[optB88-vdW//rev-vdW-DF2] CH4* on Al/Cu-terminated θ-CuAl2(101) (remark: the same calculation in rev-vdW-DF2 missed its lab check on binding energies): harmonic free energy of adsorption at 10 Pa (200 °C) = 0.62 eV, harmonic free energy of adsorption at 10 Pa (300 °C) = 0.77 eV, harmonic free energy of adsorption at 10 Pa (400 °C) = 0.91 eV
[optB88-vdW//rev-vdW-DF2] Al(CH3)2I at Al-terminated ZrAl3(110) (D0₂₃ phase) (remark: the same calculation in rev-vdW-DF2 missed its lab check on binding energies; some starts fell apart, so it may be short-lived): harmonic free energy of adsorption at 10 Pa (200 °C) = -0.02 eV, harmonic free energy of adsorption at 10 Pa (300 °C) = 0.27 eV, harmonic free energy of adsorption at 10 Pa (400 °C) = 0.55 eV
[rev-vdW-DF2] CH3NH2 adsorbed on Si/Ti-terminated Ti5Si3(0001) (remark: this method missed its lab check on binding energies; the program warned about an electronic state): harmonic free energy of adsorption at 10 Pa (200 °C) = -0.18 eV, harmonic free energy of adsorption at 10 Pa (300 °C) = 0.06 eV, harmonic free energy of adsorption at 10 Pa (400 °C) = 0.30 eV
[rev-vdW-DF2] IrCp(CO)2 adsorbed on Ir(100) (remark: this method missed its lab check on binding energies; an adsorbate's ring lies on the surface, and has nearly left its metal): harmonic free energy of adsorption at 10 Pa (200 °C) = -3.25 eV, harmonic free energy of adsorption at 10 Pa (300 °C) = -2.94 eV, harmonic free energy of adsorption at 10 Pa (400 °C) = -2.63 eV